Formula, Space group, Method, Result
Ba6Ni3ScHfOsO18, R3m, r2SCAN meta-GGA, largest atomic moment 1.28 μB; magnetisation 0.00 T; lead of parallel spins over the best other order -42 meV per magnetic atom
YTaF8, P-1, r2SCAN+rVV10, energy of formation -3.92 eV/atom
WCuSi, Pnma, r2SCAN meta-GGA, energy of formation 0.00 eV/atom
LiIn3, Pnma, r2SCAN meta-GGA, energy of formation -0.16 eV/atom
IrSi(410) surface, P2_13, r2SCAN meta-GGA, surface energy 1.63 J/m2
GeV2O4, Fd-3m, r2SCAN+U, density 5.29 g/cm³; energy above competing phases 76 meV/atom
Al2C, P21/c, r2SCAN meta-GGA, density 2.84 g/cm³; energy above competing phases 50 meV/atom; cohesive energy 5.05 eV/atom; states at Fermi level 0.09 per eV per atom
Ca3Co3Fe2O12, Ia-3d, r2SCAN+U, bulk modulus 131 GPa